zinc-blende InP, O$_{\mathrm{P}}$-V$_{\mathrm{In}}$, global-minimum configuration found for each charge state
functional: HSE06
transition level above the valence band top at a hydrostatic volume change of -1.5% (-1/-2): 0.644 eV
transition level above the valence band top at a hydrostatic volume change of +1.5% (-1/-2): 0.713 eV
transition level above the valence band top at -2% biaxial strain in the (001) plane in the most favourable orientation (-1/-2): 0.600 eV
transition level above the valence band top at +2% biaxial strain in the (001) plane in the most favourable orientation (-1/-2): 0.623 eV
transition level above the valence band top at -1% strain under uniaxial stress along [110] in the most favourable orientation (-1/-2): 0.637 eV
transition level above the valence band top at +1% strain under uniaxial stress along [110] in the most favourable orientation (-1/-2): 0.664 eV

Ta-segregated Ru(0001)/3C-SiC(111) coincidence interface, Si-terminated, Γ = 1/0.76 atoms/nm², 4:3 interface supercell, twisted by 30°, SiC lattice strained 1.4% and 1.4%
functional: RPBE
remark: the same calculation in r2SCAN missed its lab check; an idealized interface, with no sites tried inside the SiC; a lower, rearranged form on a fracture surface isn't counted
Rice-Wang change in the work of separation per solute atom (negative if embrittling) (solute on the Ru fracture surface): 0.47 eV

MgO (100) surface, no adsorbates, reaction MgCl2(PMe3)* + 2 H* (on O) → Mg vacancy holding 2 H + MgCl2(PMe3)(g) at a top Mg atom (originally bonded to 5 O), in-plane supercell area: 1.41 nm2
functional: RPBE//r2SCAN+rVV10
remark: not checked against measurements; a state may be metastable
desorption energy of the etch product: 1.16 eV

niobium sulfide NbS (P$\bar{6}$m2), after r2SCAN structural relaxation
functional: r2SCAN + SOC
mean Fermi velocity: 6.21 ×10⁵ m/s

the reaction Co(CH2CHCH2)(CO)3* + O* → Co(CH2CHCH)(CO)3* + OH* on Co(0001)
functional: rev-vdW-DF2
remark: this method missed its lab check
activation barrier from the separately adsorbed reactants: 1.07 eV

free-standing ($\bar{1}$11) slab of monoclinic (P21/c) HfO$_{2}$ with 6 cation layers, bare, doped with 1 Nb for Hf and 1 N for O per 44 Å² cell, dopants in the second cation layer
functional: r2SCAN+rVV10
remark: this method missed its lab check
segregation energy from the film's middle (negative if favorable): -0.154 eV per Nb

amorphous ZrO2, one N2 molecule, at one cell's lowest site, centred 2.06 Å from the nearest atom of the undisturbed glass, closest contact N to O 2.41 Å, at rest
functional: r2SCAN+rVV10
remark: a learned potential made the glass; bonds of the glass change; for the intact gas, which may also react with the glass
harmonic wavenumber of the guest with the glass held still (highest mode): 2450 cm-1
harmonic wavenumber of the guest with the glass held still (2nd highest mode): 330 cm-1
harmonic wavenumber of the guest with the glass held still (3rd highest mode): 290 cm-1
harmonic wavenumber of the guest with the glass held still (4th highest mode): 250 cm-1
harmonic wavenumber of the guest with the glass held still (5th highest mode): 210 cm-1
harmonic wavenumber of the guest with the glass held still (6th highest mode): 170 cm-1

gaseous NbCl2
functional: PBE0-D3(BJ)
energy of the broken-symmetry doublet relative to the quartet: 57.0 kJ/mol

gaseous SiCl3(O2CH), name: trichloro(formato)silane
functional: ωB97M-V without VV10//ωB97X-D3(BJ)
dipole moment: 1.63 D

Al3Sc, B step (close-packed, with a triangular microfacet) on the (111) surface, L12 structure, unreconstructed, one layer high, from the vicinal (332) surface with terraces 13.3 Å wide, lowest-energy edge termination in PBEsol at midway chemical potentials, whose least coordinated atom is Al with 7 neighbours, with 0.33 fewer Sc atoms per period than the crystal and its terraces would have
functional: r2SCAN+rVV10 on rescaled PBEsol geometries
remark: such dipoles came out smaller than the few measured ones
step dipole moment per period (positive if it lowers the work function): 0.322 D

polar orthorhombic (Pca21) Hf$_{0.75}$Zr$_{0.25}$O$_{2}$ with La on 6.25% of the cation sites and compensating vacancies on 1.56% of the O sites, no applied stress, one SQS realization with cell contents Hf$_{23}$Zr$_{7}$La$_{2}$O$_{63}$
functional: r2SCAN+rVV10
mean Born effective charge of La: 4.30 e
mean Born effective charge of Hf: 5.20 e
mean Born effective charge of Zr: 5.28 e
mean Born effective charge of O: -2.62 e

Heusler LuPd$_{2}$In
functional: PBEsol + Boltzmann transport with electron-phonon scattering
remark: the same calculation in r2SCAN missed its lab check
phonon-limited resistivity at 295 K: 15.8 μΩ cm
electron mean free path at 295 K, as ρλ over the phonon-limited resistivity: 6.32 nm

amorphous InGaZnO$_{4}$ cooled from the melt at 3 K/ps, 24 Zn atoms, pristine structure from quench run 7
functional: LAK on r2SCAN geometries
remark: such values missed their lab check; a learned potential made the glass
mean size of the quadrupole coupling C_Q of ⁶⁷Zn (over all): 21.4 MHz
mean size of the quadrupole coupling C_Q of ⁶⁷Zn (over the 21 bonded to 4 O): 22.2 MHz
mean size of the quadrupole coupling C_Q of ⁶⁷Zn (over the 3 bonded to 5 O): 15.8 MHz

AgAuZn2 (Fm-3m)
functional: r2SCAN + SOC
remark: not checked against measurements
product ρλ of resistivity and mean free path (constant mean free path): 8.68 ×10⁻¹⁶ Ω m²

2-atom Cu cluster on hydroxylated monoclinic HfO2(-111), with 2.3 terminal OH and 2.3 bridging OH per nm², lowest-energy structure found, unreacted with the surface
functional: PBEsol
remark: the same calculation in r2SCAN+rVV10 missed its lab check
binding energy per atom against isolated adatoms (positive if bound): 1.17 eV
energy to detach one atom as an isolated adatom: 2.35 eV
energy per atom relative to the bulk metal: 1.69 eV
binding energy per atom against free atoms (positive if bound): 2.38 eV

isolated neutral Co–Br atom pair, lowest electronic state identified
functional: scalar-relativistic r2SCAN
energy of the next electron configuration found above the lowest (1.3 Å apart): 0.66 eV
energy of the next electron configuration found above the lowest (1.4 Å apart): 0.29 eV
energy of the next electron configuration found above the lowest (1.5 Å apart): 0.03 eV
energy of the next electron configuration found above the lowest (1.6 Å apart): 0.15 eV
energy of the next electron configuration found above the lowest (1.8 Å apart): 0.21 eV
energy of the next electron configuration found above the lowest (2 Å apart): 0.24 eV

aqueous conversion of [Fe(CN)2(H2O)4] (octahedral, quintet, ligand bound by 2 C) to [Fe(CN)2(H2O)4] (octahedral, singlet, ligand bound by 2 C), ligand, in any protonation state: cyanide
functional: LC-ωPBE-D3(BJ)/SMD//B3LYP-D4 with no outer waters
remark: not checked against measurements
standard Gibbs energy change at 25 °C: 60.0 kJ/mol

isolated neutral Sr–Tc atom pair, interaction energy as a fraction of the bare internuclear repulsion, lowest state identified
functional: scalar-relativistic r2SCAN
remark: not checked against measurements; r2SCAN's free Tc atom has a configuration that isn't the lowest in CCSD(T)
screening function (1 Å apart): 0.00817
screening function (1.1 Å apart): 0.00563
screening function (1.2 Å apart): 0.00388
screening function (1.3 Å apart): 0.00266
screening function (1.4 Å apart): 0.00178
screening function (1.5 Å apart): 0.00116

gas-phase reaction SiI4 + HF → SiFI3 + HI
functional: CCSD(T)//PBE0-D3(BJ)
remark: not checked against measurements; the barrier from the reactants' complex may be much higher
activation enthalpy at 298 K (one step, from separated reactants): 132.3 kJ/mol

cubic AlSb, Ta$_{\mathrm{i}}$ defect
functional: DD-RSH-CAM
remark: a lower state may be missing; this method missed its lab check on levels
emission width at 300 K (hole capture at charge 0): 0.21 eV

Si2N2O (Cmc21), O on N's site next to a vacancy of N, charge -2
functional: r2SCAN
remark: such values missed their lab check
initial-state O 1s binding-energy shift from the perfect crystal (one atom 0.6 Å from the defect's centre): -2.47 eV
initial-state O 1s binding-energy shift from the perfect crystal (one atom 2.6 Å from the defect's centre): -1.71 eV
initial-state N 1s binding-energy shift from the perfect crystal (one atom 2.6 Å from the defect's centre): -1.95 eV
initial-state O 1s binding-energy shift from the perfect crystal (one atom 2.7 Å from the defect's centre): -1.48 eV
initial-state N 1s binding-energy shift from the perfect crystal (one atom 2.7 Å from the defect's centre): -2.06 eV
initial-state N 1s binding-energy shift from the perfect crystal (one atom 3.0 Å from the defect's centre): -1.18 eV

fluorinated β-Ga2O3(010), with 2.9 terminal F and 8.7 bridging F per nm², etch step *GaF3 + HF(g) → *GaF3-F + H (on 1 O) (HF splitting its H-F bond), lateral cell size: 1.37 nm²
functional: transition-state theory on RPBE//r2SCAN+rVV10
remark: not checked against measurements; the surface is metastable, as it has a lower form
log10 of the rate of crossing the barrier in s⁻¹ (from the gas at 1 Torr, per free site, 600 °C): 0.2
log10 of the rate constant of crossing the barrier in s⁻¹ (from the adsorbed state, 25 °C): -4.7
log10 of the rate constant of crossing the barrier in s⁻¹ (from the adsorbed state, 250 °C): 3.0
log10 of the rate constant of crossing the barrier in s⁻¹ (from the adsorbed state, 600 °C): 7.1

bare (100) face of TiN, thiophene adsorbed, 1.16 nm² periodic slab model
functional: r2SCAN+rVV10
shortest distance from the molecule's C to the surface's Ti: 2.27 Å
shortest distance from the molecule's S to the surface's Ti: 2.57 Å
elongation of the molecule's most stretched C-S bond on adsorption: 8 %
net Bader charge of the adsorbed molecule: -1.03 e

amorphous oxide of In and Zn in the atomic ratio 1:2, Zn atom (with a share of the trapped electrons; neighbours O at 1.93, 1.98 and 2.01 Å; nearest metal In at 2.77 Å; 2.1 Å from the defect) at an O vacancy (charge 0; the missing O was bonded to 3 In and 1 Zn; nearest metals In at 1.2 Å, Zn at 2.1 Å, In at 2.3 Å, In at 3.1 Å and In at 3.2 Å)
functional: LAK ΔSCF on r2SCAN geometries
remark: not checked against measurements; a learned potential made the glass; the structure isn't a minimum in HSE06
core-level Zn 2p binding-energy shift (relative to its element's mean in the defect-free film): -0.19 eV